Calculated properties

DFT (PBEsol) gives tetragonal ordered BaZn3.5Cd0.5 [P-4m2] (uniaxial strain ε = -1% along [110]) a calculated VBM–CBM gap of 0.00 eV.
hybrid DFT (HSE06) gives trigonal Pb2Mg2SSe3 [P3m1] a calculated VBM–CBM gap of 1.75 eV.